Simulation summary

When Hf₀.₅Zr₀.₅O₂ in the polar orthorhombic Pca2_1 structure with Al replacing 3.12% and Y replacing 3.12% of the cations, charge-balanced by vacancies on 1.56% of the O sites (stress-free, one SQS (Hf₁₅Zr₁₅AlYO₆₃), homogeneous switching, polar layers become spacers and spacers become polar) is calculated with r2SCAN meta-GGA (remark: the same calculation in r2SCAN+rVV10 missed its lab check; another path to the same state is lower; real films switch at far lower fields), the intrinsic coercive field from the path's steepest slope (forward) is 13.0 MV/cm and the intrinsic coercive field from the path's steepest slope (backward) is 8.4 MV/cm.
We ran scalar-relativistic r²SCAN on an isolated pair of neutral He and Co atoms (lowest electronic state found) and found that its highest occupied orbital energy (0.05 Å apart) is -4.58 eV, its highest occupied orbital energy (0.07 Å apart) is -4.15 eV, its highest occupied orbital energy (0.1 Å apart) is -3.52 eV, its highest occupied orbital energy (0.125 Å apart) is -3.10 eV, its highest occupied orbital energy (0.15 Å apart) is -5.41 eV and its highest occupied orbital energy (0.2 Å apart) is -5.41 eV.